Relaxed structures from a DFT study of interstitial O near the interface of SiO2 on Si(111)

They can include metastable forms and reference structures, such as a clean host or a free molecule. Learned potentials proposed many of the starting structures, and made any amorphous part.

A periodic cell (H6O86Si182), relaxed in r2SCAN:
274
Lattice="11.5491 0 0 0 13.3358 0 -0.2515 0.7446 30.4363" pbc="T T T"
Si 9.415 3.655 0.374
Si 11.404 0.207 0.518
Si 1.968 3.515 0.549
Si 7.605 0.225 0.627
Si 3.743 0.408 0.722
Si 0.018 6.901 0.743
Si 1.829 10.279 0.719
Si 5.592 10.338 0.682
Si 9.554 10.258 0.68
Si 5.64 3.592 0.832
Si 3.737 6.927 0.754
Si 11.414 2.525 0.902
Si 7.602 6.855 0.868
Si 7.626 2.468 1.413
Si 7.565 9.17 1.373
Si 1.818 12.537 1.405
Si 1.873 5.716 1.506
Si 9.599 5.782 1.468
Si 11.467 9.142 1.488
Si 3.735 9.158 1.512
Si 5.648 12.545 1.456
Si 9.521 12.486 1.47
Si 5.643 5.812 1.595
Si 3.74 2.508 1.714
O 11.292 2.702 2.521
Si 7.639 2.477 3.807
Si 9.579 5.785 3.841
Si 11.46 9.142 3.841
Si 7.6 9.162 3.771
Si 1.822 12.511 3.795
Si 5.675 12.513 3.825
Si 9.54 12.491 3.835
Si 1.854 5.763 3.875
Si 5.671 5.821 3.926
Si 3.758 9.158 3.862
Si 3.755 2.493 4.019
Si 11.433 2.516 4.128
Si 7.629 4.701 4.617
Si 1.834 8.016 4.614
Si 9.52 8.032 4.594
Si 5.692 8.062 4.641
Si 3.744 11.398 4.615
Si 7.602 11.377 4.595
Si 11.464 11.374 4.611
Si 1.83 1.348 4.731
Si 9.498 1.345 4.722
Si 5.715 1.377 4.658
Si 3.765 4.716 4.739
Si 11.474 4.752 4.784
Si 5.706 1.369 7.016
Si 7.63 4.712 6.98
Si 1.843 8.036 6.975
Si 9.533 8.045 6.975
Si 5.698 8.058 6.998
Si 3.758 11.39 6.987
Si 7.614 11.374 6.968
Si 11.462 11.377 6.974
Si 1.832 1.355 7.077
Si 9.514 1.359 7.062
Si 3.77 4.713 7.068
Si 11.473 4.745 7.104
Si 7.6 0.236 7.819
Si 11.442 0.242 7.824
Si 3.777 0.262 7.825
Si 1.842 3.595 7.83
Si 5.715 3.597 7.783
Si 9.534 3.601 7.798
Si 3.769 6.947 7.79
Si 7.614 6.934 7.786
Si 11.465 6.973 7.818
Si 1.831 10.259 7.758
Si 5.687 10.28 7.778
Si 9.537 10.268 7.77
Si 5.727 3.598 10.129
Si 9.543 3.604 10.141
Si 3.777 6.937 10.137
Si 1.83 10.25 10.118
Si 5.698 10.276 10.141
Si 9.549 10.271 10.143
Si 3.78 0.264 10.189
Si 1.851 3.597 10.171
Si 7.62 6.938 10.154
Si -0.064 6.958 10.166
Si 7.611 13.575 10.164
Si 11.446 13.579 10.178
Si 3.8 2.516 10.921
Si 7.637 2.466 10.92
Si 11.456 2.483 10.915
Si 1.861 5.824 10.941
Si 5.687 5.811 10.929
Si 9.559 5.835 10.911
Si 3.763 9.16 10.898
Si 7.626 9.169 10.934
Si 1.836 12.461 10.914
Si -0.091 9.162 10.977
Si 5.698 12.477 10.981
Si 9.517 12.476 10.988
Si 3.764 9.157 13.24
Si -0.08 2.485 13.256
Si 3.82 2.543 13.266
Si 7.662 2.462 13.265
Si 1.881 5.821 13.301
Si 5.686 5.8 13.289
Si 9.582 5.833 13.254
Si 7.638 9.172 13.299
Si 1.832 12.444 13.258
Si 5.706 12.482 13.343
Si -0.097 9.144 13.351
Si 9.5 12.484 13.363
Si 1.888 1.371 13.87
Si -0.052 4.705 14.043
Si 7.66 4.699 13.952
Si 5.696 8.047 13.974
Si 5.716 1.403 14.052
Si 9.574 1.385 14.141
Si 1.868 8.042 14.079
Si 9.512 8.015 14.144
Si 3.764 11.356 14.059
Si 11.429 11.378 14.101
Si 3.771 4.73 14.212
Si 7.592 11.352 14.229
Si 1.935 1.347 16.153
Si 7.692 4.664 16.261
Si 5.699 8.045 16.293
Si 5.719 1.415 16.392
Si -0.012 4.716 16.388
Si 1.89 8.044 16.434
Si 3.742 11.343 16.403
Si 9.613 1.408 16.533
Si 9.483 7.944 16.533
Si 11.379 11.366 16.457
Si 3.779 4.735 16.66
Si 7.56 11.33 16.656
Si 1.769 10.281 17.132
Si 0.077 13.623 17.098
Si 3.805 13.584 17.058
Si 1.818 3.455 17.176
Si 5.809 3.643 17.186
Si 9.616 3.684 17.237
Si 7.459 6.793 17.178
Si -0.034 6.933 17.182
Si 7.614 13.65 17.196
Si 3.858 7.052 17.335
Si 9.506 10.148 17.336
Si 5.561 10.159 17.306
H 3.762 13.613 18.537
O 6.945 6.472 18.738
O 0.563 13.789 18.677
O 7.428 0.555 18.822
O 1.527 3.003 18.756
O 6.167 3.877 18.791
O 1.64 10.326 18.765
O 9.72 3.927 18.873
O 4.141 7.442 18.939
O 5.238 9.857 18.92
O 9.594 9.879 18.978
Si 0.155 6.839 19.512
Si 1.222 1.635 19.572
Si 6.583 5.178 19.677
H 1.182 5.844 19.899
Si 4.531 8.731 19.881
O 10.228 6.31 20.035
O 8.04 11.657 20
O 0.593 8.294 20.137
Si 8.062 13.259 20.15
Si 9.532 4.841 20.207
Si 1.607 9.569 20.183
O 2.579 1.107 20.273
Si 8.926 10.359 20.371
O 9.561 13.807 20.351
O 7.943 4.901 20.509
O 3.133 9.189 20.55
O 5.319 5.398 20.676
O 0.165 1.902 20.756
O 7.976 9.256 21.064
O 5.522 8.504 21.163
O 1.117 10.646 21.273
O 7.224 13.667 21.432
Si 10.653 0.902 21.455
O 4.826 1.392 21.527
O 10.229 4.17 21.478
O 10.05 10.723 21.452
Si 3.228 1.472 21.698
O -0.155 12.903 21.969
O 2.773 2.965 22.146
Si 6.696 9.207 22.056
Si -0.126 11.291 22.057
Si 5.191 5.554 22.282
Si 6.09 0.89 22.388
O 1.361 6.769 22.587
O 6.29 10.698 22.557
O 10.027 1.81 22.652
O 6.627 6.169 22.676
Si 10.481 3.369 22.842
O 3.925 6.467 22.753
O 2.729 13.771 22.847
H 0.556 7.138 22.956
O 5.14 4.145 23.075
O 6.729 2.09 23.243
O 0.467 3.415 23.259
O 5.626 13.07 23.395
Si 2.034 3.387 23.534
O 7.066 8.481 23.48
Si 2.543 6.342 23.614
O -0.02 10.842 23.593
Si 6.048 11.599 23.878
O 9.726 4.113 24.041
Si 7.011 6.956 24.019
Si 6.071 3.291 24.078
O 2.483 4.809 24.096
Si 2.308 0.701 24.396
O 8.429 6.404 24.609
O 0.774 13.605 24.588
O 2.394 2.289 24.665
O 7.261 4.117 24.761
O 4.82 11.062 24.772
O 7.359 11.696 24.838
H 9.873 13.045 24.761
O 2.298 10.868 24.949
Si 8.679 4.832 25.002
O 2.348 7.173 25
Si 0.711 10.608 25.004
O 5.798 6.654 25.073
O 5.141 2.734 25.273
O 0.559 9.056 25.372
O 3.299 13.235 25.388
Si 11.108 13.108 25.537
Si 3.551 11.646 25.584
Si 1.466 7.944 26.113
O 0.035 11.632 26.065
Si 7.547 11.922 26.433
O 9.181 4.689 26.531
Si 5.733 6.214 26.639
O 10.891 0.814 26.744
Si 5.089 3.163 26.831
O 7.489 13.485 26.822
O 8.958 11.273 26.89
O 5.764 4.633 26.955
O 0.348 7.118 26.974
O 7.071 6.896 27.197
O 2.491 8.566 27.202
O 6.376 11.179 27.231
O 3.776 11.393 27.169
O 4.377 6.749 27.306
O 3.592 3.205 27.39
O 8.387 2.439 27.554
O 5.851 2.051 27.713
Si 9.294 3.731 27.826
O 10.64 9.361 27.829
Si 7.28 1.335 27.895
O 1.467 1.849 27.926
Si -0.121 1.642 28.006
Si 3.769 8.039 28.045
Si 5.034 10.785 27.995
O 10.791 3.141 28.056
O 9.491 7.026 28.145
Si 10.923 7.772 28.101
O 4.907 9.179 28.061
Si 9.298 10.241 28.087
O 8.064 9.189 28.186
Si 7.978 7.58 28.307
Si 2.686 2.664 28.596
O 8.839 4.494 29.184
O 11.042 0.766 29.313
O 7.408 0.81 29.415
O 2.176 3.98 29.415
O 3.362 7.647 29.547
O 9.405 11.071 29.466
O 5.099 11.342 29.501
O 3.462 1.601 29.558
O 0.049 7.598 29.551
O 7.264 7.242 29.699
H 1.592 10.974 29.662
H 5.265 4.359 29.781

A periodic cell (H6O86Si182), relaxed in r2SCAN:
274
Lattice="11.5491 0 0 0 13.3358 0 -0.2515 0.7446 30.4363" pbc="T T T"
Si 9.457 3.66 0.47
Si 7.619 0.195 0.628
Si 11.431 0.277 0.6
Si 1.863 10.173 0.599
Si 3.766 0.361 0.723
Si 1.925 3.47 0.695
Si 0.017 6.886 0.732
Si 3.755 6.913 0.741
Si 5.599 10.336 0.684
Si 9.569 10.26 0.664
Si 5.617 3.551 0.844
Si 7.593 6.85 0.846
Si 11.379 2.557 1.239
Si 1.858 12.42 1.224
Si 7.576 9.161 1.346
Si 7.625 2.454 1.389
Si 1.893 5.717 1.488
Si 9.588 5.799 1.466
Si 3.756 9.136 1.508
Si 11.484 9.127 1.462
Si 5.67 12.533 1.481
Si 9.548 12.475 1.465
Si 5.65 5.784 1.579
Si 3.74 2.454 1.763
O 0.468 0.605 2.911
Si -0.015 2.112 3.616
Si 1.532 12.757 3.594
Si 7.608 9.124 3.743
Si 7.651 2.478 3.78
Si 1.877 5.739 3.847
Si 9.628 5.708 3.818
Si 11.463 9.13 3.818
Si 3.713 9.216 3.849
Si 5.644 12.492 3.837
Si 9.485 12.461 3.825
Si 5.684 5.858 3.908
Si 3.839 2.5 4.061
Si 9.546 1.361 4.622
Si 0.007 4.527 4.595
Si 7.646 4.704 4.599
Si 1.836 8.002 4.606
Si 9.554 7.978 4.579
Si 5.68 8.103 4.629
Si 7.586 11.328 4.6
Si 11.451 11.362 4.603
Si 3.652 11.492 4.594
Si 5.784 1.352 4.676
Si 3.81 4.736 4.736
Si 1.988 1.417 4.926
Si 5.754 1.357 7.025
Si 9.572 1.366 6.978
Si -0.041 4.657 6.954
Si 7.654 4.707 6.96
Si 1.858 8.025 6.96
Si 9.556 8.025 6.952
Si 5.71 8.065 6.985
Si 3.747 11.402 6.965
Si 7.625 11.353 6.96
Si 11.477 11.372 6.959
Si 3.8 4.715 7.064
Si 1.898 1.377 7.212
Si -0.061 6.907 7.738
Si 7.669 0.231 7.785
Si 11.472 0.241 7.814
Si 5.746 3.593 7.778
Si 9.569 3.589 7.758
Si 3.789 6.948 7.785
Si 7.63 6.931 7.769
Si 1.84 10.25 7.754
Si 5.692 10.285 7.769
Si 9.561 10.253 7.761
Si 3.843 0.244 7.868
Si 1.871 3.629 7.864
Si 5.75 3.591 10.123
Si 9.569 3.597 10.108
Si -0.048 6.921 10.109
Si 3.793 6.934 10.134
Si 7.634 6.932 10.139
Si 1.842 10.24 10.111
Si 5.707 10.274 10.134
Si 9.563 10.258 10.132
Si 7.65 13.568 10.138
Si 3.816 0.25 10.218
Si 1.868 3.611 10.195
Si 11.463 13.572 10.169
Si -0.076 2.479 10.909
Si 3.82 2.513 10.921
Si 7.666 2.458 10.9
Si 5.705 5.806 10.923
Si 9.575 5.824 10.89
Si -0.078 9.132 10.944
Si 3.776 9.157 10.896
Si 7.638 9.162 10.923
Si 1.853 12.452 10.907
Si 1.876 5.833 10.95
Si 5.74 12.471 10.981
Si 9.541 12.465 10.985
Si 7.679 2.456 13.249
Si 9.595 5.828 13.238
Si 3.774 9.153 13.238
Si -0.069 2.481 13.251
Si 3.833 2.539 13.264
Si 1.89 5.824 13.307
Si 5.7 5.795 13.284
Si -0.087 9.126 13.328
Si 7.649 9.166 13.291
Si 1.844 12.437 13.252
Si 5.731 12.476 13.341
Si 9.515 12.477 13.359
Si 1.9 1.366 13.863
Si 7.676 4.693 13.944
Si 5.734 1.399 14.043
Si -0.044 4.701 14.039
Si 5.707 8.042 13.968
Si 9.585 1.38 14.138
Si 1.877 8.041 14.08
Si 9.522 8.008 14.137
Si -0.107 11.363 14.087
Si 3.781 11.355 14.051
Si 3.782 4.727 14.207
Si 7.609 11.344 14.228
Si 1.939 1.343 16.147
Si 7.701 4.659 16.256
Si 5.702 8.042 16.286
Si 5.727 1.412 16.383
Si -0.011 4.713 16.386
Si 1.891 8.042 16.434
Si 3.749 11.343 16.397
Si 11.383 11.358 16.446
Si 9.615 1.405 16.532
Si 9.487 7.942 16.532
Si 3.783 4.732 16.654
Si 7.564 11.327 16.651
Si 1.774 10.279 17.127
Si 0.078 13.618 17.088
Si 3.811 13.584 17.052
Si 1.821 3.452 17.169
Si 5.814 3.64 17.175
Si 9.621 3.68 17.246
Si 7.461 6.789 17.171
Si -0.032 6.928 17.185
Si 7.616 13.645 17.196
Si 3.86 7.05 17.329
Si 5.565 10.155 17.302
Si 9.507 10.15 17.334
H 3.768 13.618 18.532
O 1.523 3 18.747
O 6.934 6.469 18.727
O 0.557 13.786 18.668
O 7.422 0.549 18.819
O 6.167 3.871 18.781
O 1.646 10.327 18.759
O 9.726 3.92 18.883
O 4.141 7.44 18.933
O 5.24 9.853 18.914
O 9.581 9.905 18.979
Si 0.158 6.833 19.516
Si 1.208 1.635 19.566
Si 6.574 5.175 19.667
H 1.19 5.842 19.903
Si 4.532 8.727 19.877
O 10.234 6.3 20.042
O 8.007 11.664 20.036
O 0.593 8.294 20.129
Si 9.526 4.837 20.218
Si 1.608 9.568 20.178
Si 8.043 13.269 20.162
O 2.559 1.104 20.273
Si 8.914 10.371 20.378
O 9.55 13.798 20.353
O 7.934 4.905 20.498
O 3.134 9.187 20.545
O 0.142 1.912 20.74
O 5.306 5.388 20.663
O 7.979 9.25 21.064
O 5.525 8.496 21.155
O 1.114 10.647 21.264
O 10.046 10.736 21.45
O 7.212 13.725 21.433
Si 10.645 0.903 21.451
O 4.798 1.404 21.533
O 10.189 4.173 21.51
Si 3.2 1.474 21.701
Si -0.125 11.299 22.049
O -0.146 12.91 21.958
O 2.734 2.966 22.146
Si 6.698 9.192 22.056
Si 5.175 5.539 22.271
Si 6.055 0.889 22.397
O 1.35 6.79 22.596
O 6.292 10.676 22.57
O 10.015 1.799 22.653
O 6.613 6.148 22.666
O 3.911 6.457 22.739
O 2.698 13.774 22.848
Si 10.449 3.36 22.867
H 0.562 7.184 22.976
O 5.115 4.13 23.061
O 6.659 2.058 23.318
O 0.436 3.425 23.272
O 5.584 13.034 23.355
Si 2.004 3.389 23.539
O 7.068 8.457 23.472
Si 2.536 6.344 23.612
O -0.017 10.848 23.582
Si 6.037 11.588 23.88
Si 6.998 6.932 24.01
Si 6.01 3.292 24.11
O 9.686 4.063 24.087
O 2.463 4.811 24.091
Si 2.288 0.701 24.402
O 8.411 6.376 24.606
O 0.76 13.592 24.614
O 2.363 2.289 24.668
O 7.214 4.106 24.779
O 4.817 11.052 24.787
O 7.343 11.728 24.84
H 9.866 13.052 24.806
O 2.296 10.869 24.948
Si 8.637 4.809 25.028
O 2.362 7.171 25.003
Si 0.71 10.599 24.993
O 5.776 6.636 25.055
O 5.05 2.806 25.312
O 0.56 9.04 25.337
O 3.299 13.239 25.376
Si 3.545 11.651 25.585
Si 11.106 13.088 25.577
Si 1.466 7.945 26.103
O 0.027 11.598 26.068
Si 7.543 11.96 26.434
O 9.098 4.697 26.57
Si 5.716 6.242 26.634
O 10.918 0.749 26.818
O 7.506 13.527 26.816
Si 5.059 3.212 26.879
O 8.948 11.287 26.883
O 5.757 4.672 26.997
O 0.348 7.121 26.964
O 7.041 6.966 27.167
O 2.476 8.591 27.195
O 6.37 11.231 27.244
O 3.766 11.416 27.173
O 4.355 6.78 27.286
O 3.578 3.269 27.495
O 5.87 2.091 27.702
O 8.43 2.44 27.691
Si 9.354 3.741 27.849
O 10.633 9.365 27.808
Si 7.283 1.351 27.919
O 10.876 3.193 27.868
Si -0.114 1.674 28.025
O 1.493 1.779 27.989
Si 3.761 8.071 28.031
O 4.905 9.206 28.04
Si 5.028 10.813 27.996
O 9.473 7.04 28.101
Si 10.911 7.775 28.081
Si 9.301 10.258 28.078
O 8.06 9.216 28.211
Si 7.968 7.604 28.289
Si 2.672 2.646 28.668
O 9.034 4.481 29.257
O 7.337 0.762 29.421
O 10.921 0.983 29.386
O 2.05 3.874 29.546
O 0.022 7.592 29.537
O 3.371 7.677 29.537
O 9.434 11.091 29.452
O 5.084 11.35 29.51
O 3.545 1.616 29.58
H 1.632 10.726 29.555
O 7.27 7.223 29.679
H 5.207 4.327 29.797

A periodic cell (H6O86Si182, charge +1, net moment 1 μB), relaxed in r2SCAN:
274
Lattice="11.5491 0 0 0 13.3358 0 -0.2515 0.7446 30.4363" pbc="T T T"
Si 11.38 0.275 0.469
Si 9.56 3.591 0.534
Si 1.858 10.12 0.466
Si 7.619 0.197 0.624
Si 3.817 0.368 0.576
Si 1.972 3.447 0.7
Si 0.027 6.882 0.732
Si 3.762 6.915 0.734
Si 9.584 10.237 0.657
Si 5.61 10.317 0.674
Si 5.661 3.553 0.811
Si 7.611 6.818 0.835
Si 1.844 12.443 0.851
Si 7.593 9.139 1.341
Si 7.657 2.449 1.387
Si 11.492 2.454 1.396
Si 1.904 5.704 1.485
Si 9.616 5.775 1.471
Si 3.748 9.148 1.499
Si 11.507 9.131 1.467
Si 5.673 12.513 1.477
Si 9.563 12.454 1.451
Si 5.658 5.777 1.577
Si 3.799 2.423 1.719
O 1.767 12.449 2.485
Si 7.618 9.142 3.741
Si 7.653 2.458 3.778
Si 11.486 2.458 3.79
Si 1.875 5.756 3.845
Si 9.589 5.783 3.828
Si 11.491 9.138 3.829
Si 5.682 12.489 3.842
Si 9.56 12.468 3.816
Si 5.684 5.801 3.907
Si 3.763 9.147 3.853
Si 3.787 2.449 4.018
Si 1.834 12.46 4.1
Si 9.566 1.355 4.605
Si 7.647 4.682 4.601
Si 11.495 4.666 4.634
Si 1.854 8 4.616
Si 5.708 8.047 4.619
Si 9.546 8.03 4.581
Si 7.623 11.355 4.584
Si 1.827 1.377 4.747
Si 5.751 1.353 4.67
Si 3.782 4.689 4.715
Si 3.802 11.349 4.718
Si 11.432 11.331 4.717
Si 5.73 1.348 7.017
Si 9.558 1.354 6.972
Si 3.782 4.693 7.047
Si 7.642 4.69 6.962
Si 11.488 4.684 6.989
Si 1.856 8.012 6.97
Si 5.713 8.04 6.981
Si 9.547 8.027 6.962
Si 7.63 11.349 6.96
Si 1.834 1.367 7.085
Si 11.445 11.341 7.051
Si 3.791 11.352 7.06
Si 7.649 0.227 7.778
Si 11.453 0.236 7.823
Si 3.79 0.254 7.818
Si 1.852 3.595 7.831
Si 5.73 3.581 7.775
Si 9.559 3.579 7.761
Si 3.788 6.927 7.78
Si 7.629 6.914 7.773
Si 11.479 6.917 7.762
Si 1.842 10.229 7.783
Si 5.725 10.249 7.811
Si 9.529 10.233 7.811
Si 5.736 3.584 10.12
Si 9.558 3.587 10.111
Si -0.058 6.922 10.125
Si 3.788 6.92 10.129
Si 7.628 6.921 10.144
Si 1.835 10.227 10.132
Si 7.637 13.565 10.132
Si 3.786 0.255 10.179
Si 1.855 3.594 10.169
Si 9.545 10.247 10.169
Si 5.719 10.252 10.162
Si 11.451 13.572 10.175
Si -0.083 2.476 10.917
Si 3.808 2.508 10.917
Si 7.654 2.453 10.903
Si 1.87 5.817 10.941
Si 5.7 5.796 10.929
Si 9.57 5.816 10.897
Si 3.776 9.143 10.903
Si 1.845 12.45 10.908
Si -0.084 9.128 10.968
Si 7.636 9.143 10.963
Si 5.719 12.473 10.961
Si 9.529 12.465 10.991
Si 9.587 5.822 13.243
Si 3.767 9.145 13.241
Si -0.078 2.479 13.257
Si 3.821 2.536 13.261
Si 7.668 2.451 13.251
Si 1.882 5.813 13.299
Si 5.691 5.788 13.289
Si -0.096 9.122 13.344
Si 7.642 9.156 13.318
Si 1.834 12.436 13.252
Si 5.715 12.477 13.326
Si 9.503 12.478 13.363
Si 1.893 1.364 13.874
Si 5.724 1.397 14.048
Si -0.049 4.699 14.048
Si 7.672 4.688 13.953
Si 5.699 8.035 13.981
Si 3.774 11.352 14.048
Si 9.579 1.381 14.146
Si 1.874 8.032 14.084
Si -0.113 11.365 14.095
Si 3.776 4.724 14.214
Si 9.521 8 14.154
Si 7.597 11.347 14.232
Si 1.932 1.343 16.157
Si 7.697 4.656 16.264
Si 5.693 8.043 16.293
Si 5.715 1.412 16.388
Si -0.019 4.717 16.394
Si 1.882 8.036 16.435
Si 3.742 11.342 16.392
Si 9.605 1.41 16.536
Si 9.486 7.937 16.541
Si 11.376 11.362 16.45
Si 3.773 4.734 16.66
Si 7.557 11.333 16.656
Si 1.772 10.277 17.126
Si 0.072 13.623 17.101
Si 3.805 13.581 17.062
Si 1.814 3.455 17.181
Si 5.809 3.643 17.183
Si 7.46 6.793 17.174
Si -0.033 6.928 17.206
Si 7.611 13.654 17.208
Si 9.621 3.684 17.269
Si 3.857 7.056 17.343
Si 9.506 10.149 17.335
Si 5.562 10.16 17.308
H 3.765 13.605 18.542
O 0.537 0.463 18.681
O 6.933 6.477 18.725
O 7.421 0.57 18.827
O 1.507 3.009 18.754
O 6.162 3.879 18.784
O 1.646 10.318 18.754
O 9.729 3.922 18.904
O 4.135 7.453 18.941
O 5.232 9.864 18.916
O 9.592 9.895 18.975
Si 0.162 6.835 19.54
Si 1.195 1.645 19.58
Si 6.568 5.186 19.668
H 1.2 5.848 19.917
Si 4.528 8.742 19.887
O 8.039 11.678 19.997
O 10.239 6.297 20.062
O 0.592 8.3 20.144
Si 9.52 4.84 20.24
Si 1.605 9.576 20.183
Si 8.046 13.279 20.166
O 2.554 1.112 20.267
O 9.536 0.506 20.379
Si 8.922 10.378 20.369
O 7.926 4.915 20.499
O 5.296 5.416 20.649
O 3.13 9.2 20.553
O 0.14 1.926 20.761
O 7.97 9.271 21.05
O 5.521 8.519 21.163
O 1.112 10.672 21.25
O 10.047 10.738 21.447
O 7.195 13.678 21.441
Si 10.64 0.923 21.478
O 4.798 1.394 21.52
O 10.155 4.181 21.549
Si 3.202 1.472 21.696
Si -0.127 11.307 22.047
O -0.161 12.918 21.965
Si 6.7 9.218 22.055
O 2.743 2.96 22.152
Si 5.172 5.564 22.258
Si 6.049 0.885 22.395
O 6.609 6.179 22.648
O 1.337 6.752 22.614
O 6.3 10.704 22.571
O 10.032 1.814 22.695
O 3.905 6.47 22.735
O 2.701 13.765 22.836
Si 10.455 3.38 22.905
O 5.127 4.144 23.026
H 0.536 7.111 23.002
O 6.668 2.068 23.286
O 0.452 3.464 23.268
O 5.572 13.053 23.381
Si 2.016 3.389 23.545
O 7.079 8.483 23.467
Si 2.54 6.332 23.621
O -0.011 10.84 23.575
Si 6.039 11.605 23.888
Si 7.001 6.956 23.994
Si 6.021 3.306 24.073
O 2.504 4.798 24.108
O 9.722 4.078 24.151
Si 2.284 0.687 24.387
O 8.41 6.395 24.594
O 0.759 13.567 24.587
O 2.348 2.273 24.668
O 7.224 4.12 24.742
O 4.826 11.049 24.794
O 7.345 11.752 24.849
H 9.862 13.035 24.806
O 2.303 10.847 24.945
Si 8.631 4.834 25.038
O 5.776 6.662 25.037
O 2.366 7.161 25.011
Si 0.715 10.58 24.983
O 5.057 2.824 25.275
O 0.557 9.024 25.33
O 3.289 13.228 25.37
Si 3.544 11.643 25.58
Si 11.114 13.064 25.557
Si 1.465 7.937 26.104
O 0.032 11.579 26.059
Si 7.55 11.985 26.441
O 9.018 4.75 26.605
Si 5.718 6.27 26.613
O 10.957 0.722 26.807
Si 5.067 3.243 26.836
O 7.535 13.554 26.825
O 8.949 11.298 26.89
O 5.771 4.698 26.966
O 0.347 7.115 26.969
O 7.033 7.013 27.151
O 2.469 8.593 27.198
O 3.763 11.42 27.173
O 4.354 6.789 27.274
O 6.374 11.264 27.256
O 3.569 3.319 27.427
O 10.921 3.254 27.639
O 5.891 2.133 27.664
O 8.459 2.468 27.742
Si 9.395 3.768 27.833
O 10.632 9.364 27.797
Si 7.294 1.385 27.917
Si -0.109 1.749 27.933
O 1.5 1.775 28.026
Si 3.764 8.079 28.022
O 4.909 9.213 28.03
Si 5.029 10.821 27.989
O 9.466 7.045 28.106
Si 10.908 7.775 28.078
Si 9.309 10.264 28.077
O 8.064 9.231 28.242
Si 7.963 7.618 28.284
Si 2.699 2.687 28.618
O 10.775 1.229 29.316
O 9.245 4.427 29.315
O 7.312 0.782 29.42
O 3.67 1.696 29.471
O 2.047 3.875 29.535
O 0.018 7.601 29.539
O 3.385 7.677 29.532
H 1.628 10.473 29.464
O 9.47 11.099 29.451
O 5.076 11.349 29.509
O 7.266 7.205 29.668
H 5.26 4.331 29.764
